According to r2SCAN, Ge on Si's site in β-Si3N4 [P63/m] (charge -2, Ge relaxed off the site, like an interstitial beside a vacancy) has an off-center displacement of Ge of 1.63 angstrom.
At the r2SCAN level, Ge on Ga's site in alpha-Ga2O3 [R-3c] (charge +1) shows an off-center displacement of Ge of 0.08 angstrom.